Computed values

Formula; Space group; System; Functional; Remark; Result
SrPdF6; R-3; oxygen-on-fluorine substitution, 1-in-24 replacement; DFT (PBEsol); -; net spin moment of the cell 1 μB
two-layer pseudowollastonite (CaSiO3); C2/c; zinc-on-silicon substitution (site 2 of 2), 1-in-6 replacement; DFT (r2SCAN); -; "net spin moment of the cell 2 μB; largest spin moment on one atom 0.754 μB"
Y2NiZnO6; R-3; aluminum-on-zinc substitution, 1-in-4 replacement; r2SCAN+rVV10; -; "net spin moment of the cell 1 μB; largest spin moment on one atom 0.370 μB"
3C-GaP; -; platinum-on-gallium substitution, 1-in-27 replacement; PBE0; doubtful; "net spin moment of the cell 3 μB; largest spin moment on one atom 0.638 μB"
Li2Cu2TeO6; C2/m; Cd substituting for Li, 1 in 8; BEEF-vdW; doubtful; "net spin moment of the cell 0.055 μB; largest spin moment on one atom 0.524 μB"
Cu2HgO4; I41/amd; neutral antisite mercury on the copper sublattice, supercell of 28 atoms; r2SCAN+D4; -; "net spin moment of the cell 1 μB; largest spin moment on one atom 0.226 μB"
In2Al4P3As3; P3m1; germanium-on-indium substitution (next to 3 As and 1 P), 1-in-8 replacement; DFT (r2SCAN); doubtful: the moment doesn't fit the electron count, so bands are partly filled on this k-mesh; "net spin moment of the cell 0.556 μB; largest spin moment on one atom 0.082 μB"
monoclinic Rb2KYF6; -; neutral potassium self-interstitial, supercell of 40 atoms; B3LYP; doubtful; "net spin moment of the cell 0.000 μB; largest spin moment on one atom 0.000 μB"
CsBeBr3; Cmc21; Te substituting for Br (next to 2 Be), 1 in 18; DFT (r2SCAN); -; "net spin moment of the cell 1 μB; largest spin moment on one atom 0.457 μB"
4H-SnS2; -; chromium-on-tin substitution, 1-in-8 replacement; DD-r2SCANH; doubtful; net spin moment of the cell 2 μB
HfPt2S3Se3; P3m1; Br substituting for S (site 1 of 3), 1 in 12; r2SCAN+rVV10; doubtful: the cell isn't fully relaxed; "net spin moment of the cell 1 μB; largest spin moment on one atom 0.154 μB"
ε-Fe; -; substitutional chromium atom, 1-in-36 replacement; DFT (r2SCAN); doubtful: the cells may be in different spin or electronic states, so their differences needn't come from the stated change; net spin moment of the cell 85.5 μB
m-HfO2; -; cadmium-on-hafnium substitution, 25% Cd-doped; DFT (LDA); -; "net spin moment of the cell 2 μB; largest spin moment on one atom 0.405 μB"
LaCu2O4; I41/a; neutral oxygen vacancy defect, supercell of 28 atoms; HSEsol; -; "net spin moment of the cell 6 μB; largest spin moment on one atom 0.688 μB"
CuHgF5; C2/m; Cd substituting for Hg, 1 in 4; DFT (r2SCAN); -; "net spin moment of the cell 0.000 μB; largest spin moment on one atom 1.160 μB"
KNa2BO3; Pmmn; strontium-on-sodium substitution, 1-in-8 replacement; r2SCAN+D4; doubtful; "net spin moment of the cell 0.000 μB; largest spin moment on one atom 0.000 μB"
Na2ScAgCl6; R3; neutral Cl vacancy (site 1 of 2), 30-atom cell; DD-RSH-CAM; -; net spin moment of the cell 1 μB
La2Zr2O7 pyrochlore; -; zinc-on-zirconium substitution, 1-in-8 replacement; DFT (PBEsol); -; "net spin moment of the cell 2 μB; largest spin moment on one atom 0.251 μB"
Ca2TeCl2; P-3m1; Br substituting for Te, 1 in 6; rVV10; doubtful: the moment doesn't fit the electron count, so bands are partly filled on this k-mesh; "net spin moment of the cell 0.861 μB; largest spin moment on one atom 0.049 μB"
tetragonal Ag2HgI4; -; neutral iodine vacancy defect, supercell of 35 atoms; r2SCAN+D3(BJ); -; "net spin moment of the cell 1 μB; largest spin moment on one atom 0.257 μB"
NaBaIrH6; F-43m; neutral barium vacancy defect, supercell of 72 atoms; hybrid DFT (HSE06); -; net spin moment of the cell 2 μB
tetragonal zircon BiVO4; -; tungsten-on-vanadium substitution, 1-in-6 replacement; HLE17; -; "net spin moment of the cell 0.990 μB; largest spin moment on one atom 0.517 μB"
MgO2; Pa-3; silver-on-magnesium substitution, 1-in-16 replacement; PBEsol+SOC; -; "net spin moment of the cell 0.996 μB; largest spin moment on one atom 0.365 μB; largest orbital moment on one atom, in size 0.094 μB"
rhombohedral ScCuO2; -; arsenic-on-oxygen substitution, 7.14% As-doped; DFT (PBEsol); -; "net spin moment of the cell 1 μB; largest spin moment on one atom 0.162 μB"
UCu2P2O10; C2/m; neutral O vacancy (site 1 of 4), 30-atom cell; DFT (r2SCAN); -; "net spin moment of the cell 0.000 μB; largest spin moment on one atom 0.693 μB"
SrCaNI; P63mc; neutral iodine vacancy defect, supercell of 32 atoms; PBEsol+D3(BJ); doubtful: the moment doesn't fit the electron count, so bands are partly filled on this k-mesh; "net spin moment of the cell 0.778 μB; largest spin moment on one atom 0.011 μB"
BaZn2Si2O7; Cmcm; antimony-on-silicon substitution, 1-in-4 replacement; AM05; -; "net spin moment of the cell 0.999 μB; largest spin moment on one atom 0.182 μB"
K2CuP; Cmcm; neutral phosphorus vacancy defect, supercell of 32 atoms; DFT (r2SCAN); -; "net spin moment of the cell 0.934 μB; largest spin moment on one atom 0.040 μB"
CeC3O6H3; R3m; neutral Li interstitial, 26-atom cell; HISS; -; "net spin moment of the cell 3 μB; largest spin moment on one atom 0.976 μB"
In3GaSe2S2; P3m1; arsenic-on-sulfur substitution (site 4 of 4), 1-in-12 replacement; r2SCAN+D3(BJ); doubtful: the moment doesn't fit the electron count, so bands are partly filled on this k-mesh; "net spin moment of the cell 0.556 μB; largest spin moment on one atom 0.130 μB"
CsNa2CuO2; I4/mmm; neutral cesium vacancy defect, supercell of 30 atoms; N12; -; "net spin moment of the cell 1 μB; largest spin moment on one atom 0.079 μB"
Sr2In4O7N; Pma2; intermediate pair; vdW-DF-C09; -; "net spin moment of the cell 2 μB; largest spin moment on one atom 0.675 μB"